Calculated properties

At the DFT-r2SCAN level, O-deficient site (V_O) with added H close to the a-Hf0.5Zr0.5O2/a-SiO2 interface (distance from interface 1 into the amorphous Hf0.5Zr0.5O2: 0.3 Å) (remark: one site in one model; includes a wider rearrangement of the stack; its depth differs with its charge; not checked against measurements) shows an energy to release H to an interstitial site 4.0 Å into amorphous SiO2, Fermi level at the CBM of amorphous Hf0.5Zr0.5O2 of 1.70 eV.